compound, case, theory, remark, ⁶⁷Zn NMR quadrupolar coupling parameter C_Q [MHz]
amorphous InGaZnO4 (cooled at 270 K/ps), "Zn atom (bonded to 4 O; 3.84 Å from the defect) at an O vacancy (charge 0; the missing O was bonded to 2 In, 1 Ga and 1 Zn; nearest metals Ga at 1.6 Å, In at 1.9 Å, Zn at 2.0 Å, In at 2.3 Å and In at 3.6 Å)", HSE06 on r²SCAN geometries, such values missed their lab check; a learned potential made the glass, 24.7